body-centered cubic vanadium metal, (001)-oriented surface, 5.9 Å film; r2SCAN+rVV10 (remark: doubtful); net moment 0.44 μB per atom